DFT results

Formula	Space group	Case	Functional	Remark	Result
Hf₂NbSi₂	P4/mbm	-	DFT (r2SCAN)	-	theoretical density 9.75 g/cc; decomposition energy (negative if stable) -30 meV per atom; cohesive energy of the solid 6.56 eV atom⁻¹; total DOS at the Fermi energy 0.34 per eV per atom
Zr₂VAl₃	Cmcm	(112) face	DFT (r2SCAN)	-	work function φ 3.69 eV
BiMg₂AlO₆	R3	-	hybrid DFT (HSE06)	-	magnetic moment per atom 0.00 μB/atom
Sc₂Ni₂Sn	P4/mbm	-	r²SCAN, harmonic	-	r2SCAN frequency of the lowest optical mode at Γ (negative values denote imaginary frequencies) 97 cm-1; highest q = 0 phonon frequency from the analytic part of the r2SCAN dynamical matrix 238 cm-1; r2SCAN minimum phonon frequency ω_min over cell-doubling modes (< 0 if imaginary) 34 cm-1; most negative vibrational frequency with the r2SCAN meta-GGA (0 if all frequencies are real) 0 cm-1; highest phonon frequency calculated with r2SCAN 260 cm-1; mode-averaged phonon frequency ω_avg from the r2SCAN meta-GGA 157 cm-1
ErOF	P2₁/c	-	hybrid DFT (HSE06)	4f levels left out	calculated band gap E_g 6.60 eV
Cu3S4	P63/m	-	DFT (r2SCAN)	-	cell volume per atom 21.0 Å³/atom
Rb3Al11O18	P-3m1	-	r²SCAN+rVV10	-	theoretical density 3.70 g/cc; decomposition energy (negative if stable) 54 meV per atom; cohesive energy of the solid 6.08 eV atom⁻¹
Sc₇W₃O₂₀	P2₁2₁2	-	r²SCAN+U	-	shear modulus of elasticity 72 GPa; E 192 GPa
YNb2C3	P63/mmc	-	DFT (r2SCAN)	-	bulk modulus B_0 232 GPa
Zr5Pb3O	P63/mcm	-	DFT (PBEsol)	-	ΔH_f -0.86 eV atom⁻¹
TiAl₂Si	I-4m2	(001) face	DFT (r2SCAN)	-	surface formation energy 1.79 J/m²
CuMg₇Zn₈Be₁₅AlTe₃₂	P-42m	substitutional Li on the Be site	the study of a defect (r²SCAN, along one configuration coordinate)	-	room-temperature linewidth of the acceptor emission band 0.23 eV; Huang-Rhys factor of the defect 3.5
Ni₈Cr₂O₁₁	P-1	-	r²SCAN+U	-	theoretical density 6.23 g/cc; decomposition energy (negative if stable) 34 meV per atom
Zn₄PSeSCl	Pmmn	-	hybrid DFT (HSE06)	-	magnetic moment per atom 0.00 μB/atom
Fe2Co	P-3m1	(10-13) surface	DFT (r2SCAN)	-	surface formation energy 2.69 J/m²
Cs₂TlAlF₆	Fm-3m	-	r²SCAN+rVV10	-	magnetic moment per atom 0.00 μB/atom